At the MACE-MPA-0 (machine-learned potential) level, rhombohedral silver arsenate (R3c) (uniaxially strained by +1% along [112̄0]) shows an energy relative to the unstrained cell of 0.139 meV/atom and a uniaxial stress, positive in tension of 0.288 GPa.
According to PBEsol, rhombohedral MnCr₂SnO₆ (manganese chromium tin oxide) (R3) (remark: doubtful) has a hole mass (harmonic mean over directions) of 2.903 m_e.
At the HSE03 level, rhombohedral Mg₄Co₂NiZn intermetallic (R3̄m) shows a computed band gap of 0.0 eV.
At the HSE06 level, PbCd4S5 (Imm2) shows an energy of formation of -0.6 eV per atom.
At the PET-OMat-S (machine-learned potential) level, trigonal NbMo₂Si₃C₆ (P3m1) (remark: without LO-TO splitting) shows a top optical phonon of 814 cm⁻¹.
At the rev-vdW-DF2 level, orthorhombic carbon dioxide (Pnma) (P = 1 GPa) (remark: doubtful: the pseudopotential, basis or grid may have caused an error) shows a lowest optical phonon at the zone centre (negative if imaginary) of 161.4 cm⁻¹.
According to HSE06, B2 PdCu has a density of states within about 0.2 eV of the Fermi level of 0.208 states/eV per atom and a mean Fermi velocity of 9.888 10⁵ m/s.
According to HSE06, rhombohedral MgSn₃C₄N₈ (R3̄m) (remark: without LO-TO splitting) has a top optical phonon of 1965 cm⁻¹.
According to MACE-MPA-0 (machine-learned potential), KAu2P (I-42d) (remark: doubtful) has an energy of formation of -0.4 eV per atom.
At the HSEsol level, VNi3Se4 (P-42m) (-1% biaxial strain in the (001) plane) shows a density of states within about 0.2 eV of the Fermi level of 0.673 states/eV per atom, an energy relative to the unstrained cell of 1.079 meV/atom and a mean in-plane stress, positive in tension of -0.932 GPa.
According to revTPSS, tetragonal FePdAs (iron palladium arsenide) (P4/nmm) (lattice fixed to that of FePdP) has a reflectance at 589 nm of 48.53 %, a refractive index at 589 nm of 3.109, an extinction coefficient at 589 nm of 2.698, a refractive index at 193 nm of 2.033 and an extinction coefficient at 193 nm of 1.852.
According to MACE-MPA-0 (machine-learned potential), monoclinic Ce₄IrSeS₂ (P2/m) has a volume of 25 Å³ per atom.